DFT results

We ran r²SCAN+rVV10 on In2BiTe (space group I41/amd) and found that its rigidity modulus is 26 GPa and its Young's modulus E is 67 GPa.

We ran r²SCAN+rVV10 on Nb2Te (space group P4/nmm) and found that its rigidity modulus is 35 GPa and its Young's modulus E is 91 GPa.

We ran r2SCAN on Li6Ca3Sn5 (space group Immm) and found that its rigidity modulus is 14 GPa and its Young's modulus E is 36 GPa.

We ran r²SCAN+rVV10 on Ba2Bi7Pd12 (space group P-3) and found that its rigidity modulus is 18 GPa and its Young's modulus E is 50 GPa.

We ran r2SCAN on AlSi7Zr16 (space group I422) and found that its rigidity modulus is 90 GPa and its Young's modulus E is 218 GPa.

We ran r2SCAN on Ca2ZnAs2 (space group Cmc21) and found that its rigidity modulus is 33 GPa and its Young's modulus E is 82 GPa.

When insizwaite (Bi2Pt) is calculated with r²SCAN+rVV10, the rigidity modulus is 35 GPa and the Young's modulus E is 94 GPa.

We ran r²SCAN+U on Ba3Fe3NbSi2O14 (space group P321) and found that its rigidity modulus is 39 GPa and its Young's modulus E is 103 GPa.

When HoPd2Si (space group Pnma) is calculated with r2SCAN, the rigidity modulus is 54 GPa and the Young's modulus E is 143 GPa.

We ran r2SCAN on B2Ir2Nd (space group Fddd) and found that its rigidity modulus is 57 GPa and its Young's modulus E is 156 GPa.

When Sc2NiAs (space group Amm2) is calculated with r²SCAN+rVV10, the rigidity modulus is 67 GPa and the Young's modulus E is 168 GPa.

We ran r2SCAN on O48Sc7W12Zr (space group P1) and found that its rigidity modulus is 24 GPa and its Young's modulus E is 60 GPa.